RuBi2O6 (0 0 1) (#12), Bi termination above O, from the bulk band edges | r²SCAN | valence band maximum below the vacuum level: 4.84 eV
monoclinic HfO2 (P21/c), Mg on Hf's site next to Sc on Hf's site | PBE0 (remark: the host may rearrange around Mg_Hf–Sc_Hf(+1); the host may rearrange around Mg_Hf(+1)) | Eb for Mg_Hf[1+] + Sc_Hf[0] -> (Mg_Hf–Sc_Hf)[1+] (positive means attraction): 0.57 eV
TaRu3 (Pm-3m), (110) surface, ending in half a plane of Ru over TaRu | r²SCAN | tensile surface stress τ averaged over in-plane directions: 1.9 N/m
Ga4SbAs3 (P-43m), (100) surface, ending in half a plane of As over 2 Ga, from the bulk band edges | r²SCAN+rVV10 | valence band maximum below the vacuum level: 5.05 eV
Os2RbO6 beta-pyrochlore (1 1 1), a half-occupied layer of Os termination above Rb | r²SCAN | work function: 4.68 eV
BiAg3S3 (#14), bismuth vacancy (V_Bi) | HSE06 | (1-/3-) CTL above the VBM: 1.44 eV | (1-/3-) CTL below the CBM: 0.44 eV
SRO (1 1 -1) (#11), O termination above O | r²SCAN | surface formation energy: 1.16 J m-2
BiLiF4 (#88), neutral fluorine vacancy (V_F), F-rich regime | r²SCAN | formation energy: 5.20 eV
ordered CuGaTe1.5S0.5 (#5), copper vacancy (V_Cu), in the growth limit that most favours this defect | r²SCAN+rVV10 with HSE06 band edges | E_form (EF at midgap): -0.28 eV
alpha-GeTe (R3m), F on Te's site, in the growth that favours it most | r²SCAN+rVV10 with HSE06 band edges | formation energy at the VBM for charge state +1: 1.25 eV | formation energy at the VBM for charge state -1: 2.38 eV
C10H4O4Pb (1 0 1) (#2), PbO termination above PbH8C19O5, from the bulk band edges | HSE06 | valence band maximum below the vacuum level: 6.70 eV
CdCu2SiTeS3 (1 1 0) (#8), a half-occupied layer of Cd termination above S, from the bulk band edges | HSE06 | CBM depth below vacuum: 4.06 eV
MgScGaO4 (Imma), Zn on Sc's site | r²SCAN with HSE06 band edges (remark: further charges may be stable) | (0/1-) CTL above the VBM: 1.53 eV | (0/1-) CTL below the CBM: 3.25 eV
Pr5GeSi2 (1 0 1) (#140), Pr termination above Si | r²SCAN | work function: 2.69 eV
tetradymite (Bi2Te2S), fluorine at the sulfur position (F_S), in the growth limit that most favours this defect | r²SCAN+rVV10 with HSE06 band edges (remark: further charges may be stable) | E_form (EF at midgap): 0.53 eV
CsSO3F (P21/c), (100) surface, ending in F over O, from the bulk band edges | HSE06 | valence band maximum below the vacuum level: 8.16 eV
γ-dicalcium silicate (1 0 0), Ca termination above 2 O, from the bulk band edges | r²SCAN | CBM depth below vacuum: -0.04 eV
wurtzite aluminum nitride, oxygen–zinc defect pair (O_N–Zn_Al) | PBE0 (remark: at or just beyond a band edge in HSE06) | (0/2-) CTL above the VBM: 6.00 eV | (0/2-) CTL below the CBM: 0.32 eV
zirconium molybdate (#12), niobium at the molybdenum position (Nb_Mo) | r²SCAN+rVV10 with HSE06 band edges | (3+/2+) CTL above the VBM: 0.49 eV | (3+/2+) CTL below the CBM: 3.80 eV
defect chalcopyrite Al2HgSe4, aluminum-on-mercury antisite (Al_Hg), in the growth limit that most favours this defect | r²SCAN with HSE06 band edges (remark: further charges may be stable) | E_form (EF at midgap): -0.31 eV
tin(II) iodide (#186) | HSE06 | theoretical bandgap in the monolayer limit: 2.71 eV
Sc0.25Gd1.75O3 (#206), random solid solution | HSE06 | theoretical Eg: 5.19 eV
Ba3Zn6Si4TeO20 (C2/m), (110) surface, ending in O (out of ZnO) over Te, O, ZnO and O, from the bulk band edges | HSE06 | CBM depth below vacuum: 1.96 eV
AlNaGe (1 0 1) (#129), Na termination above Al | r²SCAN | surface formation energy: 0.56 J m-2